First-principles data

Formula & System & Functional & Remark & log10 k_hop(100 °C) in s⁻¹, minimum-Ea transfer of H from a metal cation to a lattice oxygen giving OH, charge state -1 & log10 k_hop(250 °C) in s⁻¹, minimum-Ea transfer of H from a metal cation to a lattice oxygen giving OH, charge state -1 & log10 k_hop(400 °C) in s⁻¹, minimum-Ea transfer of H from a metal cation to a lattice oxygen giving OH, charge state -1 \\
\hline
interstitial hydrogen in amorphous indium gallium zinc oxide (In:Ga:Zn = 3:1:2) & site average & HSE06 (relaxed in HSE06) + transition-state theory with r²SCAN prefactors & a learned potential made the glass; not checked against measurements; only 8 of 28 sites gave a value; in r2SCAN it would probably ionise first at some sites; a larger cell would probably lower r2SCAN's barrier at most sites & -2.6 & 1.9 & 4.5 \\